DFT results

We ran MACE-MPA-0 (machine-learned potential) on AgInSn$_{2}$ in #123 and found that its elastic stiffness constant C$_{44}$ is 8.00 GPa, its ν$_{H}$ is 0.402, its longitudinal sound velocity v$_{l}$ (polycrystalline) is 2.658 km/s, its transverse acoustic velocity v$_{T}$ in polycrystalline form is 1.075 km/s and its Debye temperature from elastic constants is 123.4 K.
When Co$_{3}$NiAl$_{3}$ in #160 is calculated with MEAM (force field) (remark: doubtful: it relaxed to a cell whose proportions differ from the given one's by over 8%), the elastic stiffness constant C$_{44}$ is 94.22 GPa, the ν$_{H}$ is 0.346, the longitudinal sound velocity v$_{l}$ (polycrystalline) is 6.178 km/s, the transverse acoustic velocity v$_{T}$ in polycrystalline form is 2.999 km/s and the Debye temperature from elastic constants is 426.9 K.
When ZrNbN2 in P63mc is calculated with PET-OMAD-S (machine-learned potential), the elastic stiffness constant C$_{44}$ is 167.8 GPa and the ν$_{H}$ is 0.289.
We ran DFT (PBEsol) on ZrIrNiAl in #216 and found that its elastic stiffness constant C$_{44}$ is 68.11 GPa, its ν$_{H}$ is 0.402, its longitudinal sound velocity v$_{l}$ (polycrystalline) is 4.923 km/s, its transverse acoustic velocity v$_{T}$ in polycrystalline form is 1.994 km/s and its Debye temperature from elastic constants is 273.1 K.
When WCo$_{2}$Ni in #119 is calculated with SevenNet-0 (machine-learned potential), the elastic stiffness constant C$_{44}$ is 113.5 GPa, the ν$_{H}$ is 0.368, the longitudinal sound velocity v$_{l}$ (polycrystalline) is 5.253 km/s, the transverse acoustic velocity v$_{T}$ in polycrystalline form is 2.402 km/s and the Debye temperature from elastic constants is 353.8 K.
When In$_{2}$Ga$_{2}$PSb$_{3}$ in #166 is calculated with PET-OMAD-S (machine-learned potential), the elastic stiffness constant C$_{44}$ is 28.85 GPa, the ν$_{H}$ is 0.353, the longitudinal sound velocity v$_{l}$ (polycrystalline) is 3.494 km/s, the transverse acoustic velocity v$_{T}$ in polycrystalline form is 1.667 km/s and the Debye temperature from elastic constants is 195.1 K.
We ran DFT (PBEsol) on Sc$_{8}$Si$_{4}$Te$_{3}$Se in #166 and found that its elastic stiffness constant C$_{44}$ is 61.05 GPa, its highest zone-center phonon frequency of the computed cell is 336.6 1/cm, its energy relative to the composition-weighted average of Sc$_{2}$SiTe and Sc$_{2}$SiSe in their R-3m forms is 12.53 meV/atom, its ν$_{H}$ is 0.270, its longitudinal sound velocity v$_{l}$ (polycrystalline) is 5.399 km/s and its transverse acoustic velocity v$_{T}$ in polycrystalline form is 3.033 km/s.
When Ag$_{5}$Sn in #155 is calculated with SevenNet-0 (machine-learned potential), the elastic stiffness constant C$_{44}$ is 14.53 GPa and the ν$_{H}$ is 0.410.
When Ga7P2As3Sb2 in R3m is calculated with SevenNet-0 (machine-learned potential), the elastic stiffness constant C$_{44}$ is 18.09 GPa, the ν$_{H}$ is 0.318 and the Vickers hardness H$_{V}$ from an empirical formula is 3.340 GPa.
We ran SevenNet-0 (machine-learned potential) on FeCo$_{2}$Pt$_{3}$Ni$_{2}$ in #99 and found that its elastic stiffness constant C$_{44}$ is 79.29 GPa, its ν$_{H}$ is 0.364, its longitudinal sound velocity v$_{l}$ (polycrystalline) is 4.331 km/s, its transverse acoustic velocity v$_{T}$ in polycrystalline form is 2.000 km/s and its Debye temperature from elastic constants is 286.5 K.
When Cs$_{2}$OsO$_{4}$ in #121 is calculated with DFT (r2SCAN), the elastic stiffness constant C$_{44}$ is 1.78 GPa, the ν$_{H}$ is 0.410, the longitudinal sound velocity v$_{l}$ (polycrystalline) is 2.079 km/s, the transverse acoustic velocity v$_{T}$ in polycrystalline form is 0.811 km/s and the Debye temperature from elastic constants is 89.43 K.
When CaWO4 in I41/a is calculated with DFT (PBEsol), the elastic stiffness constant C$_{44}$ is 28.08 GPa, the ν$_{H}$ is 0.343, the longitudinal sound velocity v$_{l}$ (polycrystalline) is 4.386 km/s, the transverse acoustic velocity v$_{T}$ in polycrystalline form is 2.142 km/s and the Debye temperature from elastic constants is 305.9 K. In the lab, it shows a C44 of 34 GPa (single crystal, 293 K), a Poisson's ratio of 0.299 (tetragonal, 293 K, Hill average of single-crystal elastic constants), a longitudinal speed of sound of 4.697 km/s (tetragonal, 293 K, Hill average of measured adiabatic single-crystal elastic constants), a transverse speed of sound of 2.466 km/s (tetragonal, 293 K, Hill average of single-crystal elastic constants) and a Debye temperature of 349.1 K (tetragonal, 293 K, from elastic constants, Hill average of single-crystal elastic constants).
We ran PET-OMAD-S (machine-learned potential) on CaIrPtSi$_{2}$ in #129 and found that its elastic stiffness constant C$_{44}$ is 53.97 GPa, its ν$_{H}$ is 0.326, its longitudinal sound velocity v$_{l}$ (polycrystalline) is 4.817 km/s, its transverse acoustic velocity v$_{T}$ in polycrystalline form is 2.449 km/s and its Debye temperature from elastic constants is 319.6 K.
When CaPbTe$_{2}$ in #123 is calculated with DFT (PBEsol), the elastic stiffness constant C$_{44}$ is 13.26 GPa, the ν$_{H}$ is 0.267, the longitudinal sound velocity v$_{l}$ (polycrystalline) is 3.417 km/s, the transverse acoustic velocity v$_{T}$ in polycrystalline form is 1.927 km/s and the Debye temperature from elastic constants is 199.9 K.
When InBN$_{2}$ in #122 is calculated with SevenNet-0+D3(BJ) (machine-learned potential), the elastic stiffness constant C$_{44}$ is 143.9 GPa, the ν$_{H}$ is 0.293, the longitudinal sound velocity v$_{l}$ (polycrystalline) is 7.229 km/s, the transverse acoustic velocity v$_{T}$ in polycrystalline form is 3.909 km/s and the Debye temperature from elastic constants is 611.4 K.
When BaPd$_{3}$Ga$_{4}$ in #123 is calculated with PET-MAD-S 1.6 (machine-learned potential), the elastic stiffness constant C$_{44}$ is 26.36 GPa and the ν$_{H}$ is 0.379.
We ran PET-MAD-S 1.6 (machine-learned potential) on TlAlPo$_{2}$ in #140 and found that its elastic stiffness constant C$_{44}$ is 12.57 GPa, its ν$_{H}$ is 0.289, its longitudinal sound velocity v$_{l}$ (polycrystalline) is 2.214 km/s, its transverse acoustic velocity v$_{T}$ in polycrystalline form is 1.206 km/s and its Debye temperature from elastic constants is 122.8 K.
We ran PET-MAD-S 1.6 (machine-learned potential) on MgSc$_{2}$Pd$_{4}$Sn in #166 and found that its elastic stiffness constant C$_{44}$ is 26.73 GPa, its ν$_{H}$ is 0.366, its longitudinal sound velocity v$_{l}$ (polycrystalline) is 4.344 km/s, its transverse acoustic velocity v$_{T}$ in polycrystalline form is 1.999 km/s and its Debye temperature from elastic constants is 259.9 K.
When Sc$_{2}$SbSe in #187 is calculated with PET-OMat-S (machine-learned potential), the elastic stiffness constant C$_{44}$ is 56.46 GPa, the ν$_{H}$ is 0.268, the longitudinal sound velocity v$_{l}$ (polycrystalline) is 4.896 km/s, the transverse acoustic velocity v$_{T}$ in polycrystalline form is 2.757 km/s and the Debye temperature from elastic constants is 318.4 K.
We ran PET-OMat-S (machine-learned potential) on Ca2AgGaSe4 in I-42m and found that its elastic stiffness constant C$_{44}$ is 5.50 GPa, its highest zone-center phonon frequency of the computed cell is 216.1 1/cm, its ν$_{H}$ is 0.416, its longitudinal sound velocity v$_{l}$ (polycrystalline) is 3.492 km/s, its transverse acoustic velocity v$_{T}$ in polycrystalline form is 1.321 km/s and its Debye temperature from elastic constants is 142.5 K.
We ran MACE-MPA-0 (machine-learned potential) on Cu$_{3}$AgAl$_{4}$O$_{8}$ in #166 and found that its elastic stiffness constant C$_{44}$ is 36.73 GPa, its highest zone-center phonon frequency of the computed cell is 698.5 1/cm, its energy relative to the composition-weighted average of CuAlO$_{2}$ and AgAlO$_{2}$ in their R-3m forms is 15.58 meV/atom, its ν$_{H}$ is 0.306, its longitudinal sound velocity v$_{l}$ (polycrystalline) is 7.077 km/s and its transverse acoustic velocity v$_{T}$ in polycrystalline form is 3.740 km/s.
We ran DFT (r2SCAN) on Sr$_{2}$AgCuO$_{4}$ in #123 and found that its elastic stiffness constant C$_{44}$ is 38.97 GPa, its ν$_{H}$ is 0.271, its longitudinal sound velocity v$_{l}$ (polycrystalline) is 5.631 km/s, its transverse acoustic velocity v$_{T}$ in polycrystalline form is 3.155 km/s and its Debye temperature from elastic constants is 433.3 K.
We ran MACE-MPA-0 (machine-learned potential) on Ti$_{2}$RuPtBi$_{2}$ in #122 and found that its elastic stiffness constant C$_{44}$ is 18.50 GPa, its highest zone-center phonon frequency of the computed cell is 204.1 1/cm, its ν$_{H}$ is 0.420, its longitudinal sound velocity v$_{l}$ (polycrystalline) is 3.682 km/s, its transverse acoustic velocity v$_{T}$ in polycrystalline form is 1.364 km/s and its Debye temperature from elastic constants is 167.0 K.
We ran PET-OMAD-S (machine-learned potential) on Mg$_{8}$ScPt$_{6}$ in #148 and found that its elastic stiffness constant C$_{44}$ is 38.13 GPa, its ν$_{H}$ is 0.310, its longitudinal sound velocity v$_{l}$ (polycrystalline) is 4.141 km/s, its transverse acoustic velocity v$_{T}$ in polycrystalline form is 2.171 km/s and its Debye temperature from elastic constants is 273.6 K.
When V2CoNiSi2 in R-3m is calculated with PET-OMat-S (machine-learned potential) (remark: doubtful: it relaxed to a cell whose proportions differ from the given one's by over 8%), the elastic stiffness constant C$_{44}$ is 79.79 GPa, the ν$_{H}$ is 0.355, the longitudinal sound velocity v$_{l}$ (polycrystalline) is 6.479 km/s, the transverse acoustic velocity v$_{T}$ in polycrystalline form is 3.074 km/s and the Debye temperature from elastic constants is 430.0 K.
When HfCoNiGa in #216 is calculated with DFT (PBEsol), the elastic stiffness constant C$_{44}$ is 78.79 GPa, the maximum local spin moment is 0.000 μB, the ν$_{H}$ is 0.371, the longitudinal sound velocity v$_{l}$ (polycrystalline) is 4.734 km/s, the transverse acoustic velocity v$_{T}$ in polycrystalline form is 2.145 km/s and the Debye temperature from elastic constants is 303.6 K.
We ran MACE-MPA-0 (machine-learned potential) on Fe$_{3}$Co$_{3}$Ni$_{2}$ in #166 and found that its elastic stiffness constant C$_{44}$ is 39.74 GPa and its ν$_{H}$ is 0.373.
When Hf2ZrTiN4 in R-3m is calculated with PET-MAD-S 1.6 (machine-learned potential), the elastic stiffness constant C$_{44}$ is 178.1 GPa, the ν$_{H}$ is 0.246, the longitudinal sound velocity v$_{l}$ (polycrystalline) is 6.307 km/s, the transverse acoustic velocity v$_{T}$ in polycrystalline form is 3.659 km/s and the Debye temperature from elastic constants is 539.4 K.
We ran EAM (force field) on TaTi$_{3}$Mo$_{2}$ in #123 and found that its elastic stiffness constant C$_{44}$ is 92.61 GPa, its ν$_{H}$ is 0.322, its longitudinal sound velocity v$_{l}$ (polycrystalline) is 5.425 km/s, its transverse acoustic velocity v$_{T}$ in polycrystalline form is 2.779 km/s and its Debye temperature from elastic constants is 361.1 K.
We ran SevenNet-l3i5 (machine-learned potential) on MoCo$_{3}$Ni$_{4}$ in #139 and found that its elastic stiffness constant C$_{44}$ is 124.5 GPa, its ν$_{H}$ is 0.333, its longitudinal sound velocity v$_{l}$ (polycrystalline) is 6.312 km/s, its transverse acoustic velocity v$_{T}$ in polycrystalline form is 3.161 km/s and its Debye temperature from elastic constants is 470.1 K.
When rutile (TiO$_{2}$) is calculated with DFT (PBEsol), the elastic stiffness constant C$_{44}$ is 120.5 GPa and the ν$_{H}$ is 0.289. As measured, it has a C44 of 123.9 GPa (rutile, single crystal) and a Poisson's ratio of 0.28 (rutile).
When BaSc$_{2}$As$_{2}$ in #139 is calculated with PET-OMat-S (machine-learned potential), the elastic stiffness constant C$_{44}$ is 18.47 GPa, the ν$_{H}$ is 0.280, the longitudinal sound velocity v$_{l}$ (polycrystalline) is 3.779 km/s, the transverse acoustic velocity v$_{T}$ in polycrystalline form is 2.089 km/s and the Debye temperature from elastic constants is 230.2 K.